Calculated properties

Compound  Space group  Case  Method  Remark  Result
RbSnBi  P63mc  -  r²SCAN  -  lattice constant a 4.579 Å; lattice constant c 13.63 Å
B1 Pt2  -  (010)-cut slab, roughly 8 Å in thickness, outermost Pt sites occupied by Au  DFT-LDA  -  work function 5.12 eV
ordered MoS$_{1.5}$Te$_{0.5}$  -  vanadium incorporated on the molybdenum sublattice (next to 4 S and 2 Te) in a sheet, on 1 of 12 sublattice sites  HSE  -  calculated widest gap near the Fermi level 1.046 eV; net spin moment of the cell 1 μB; largest spin moment on one atom 0.470 μB
Sb2SnTeSe4  P1  -  MS-B86bl  doubtful: it includes the strain energy of another functional's geometry  formation energy -0.15 eV/atom
Al3 As1 In3 P5  Pmm2  -  MN15  -  calculated widest gap near the Fermi level 2.998 eV; calculated gap between filled and empty levels 2.998 eV
Ba12Al2Zn  I4/m  -  PET-OMAD-S (machine-learned potential)  -  elastic Debye temperature 120.0 K
Ru4 Ta1 Ti3  P4/mmm  -  BLYP  -  density of states within about 0.4 eV of the Fermi level 0.717 states/eV per atom
As2 Cs1 K1 Zn2  P$\bar{3}$m1  -  GGA-PBEsol  without LO-TO splitting  highest zone-center phonon 238 cm-1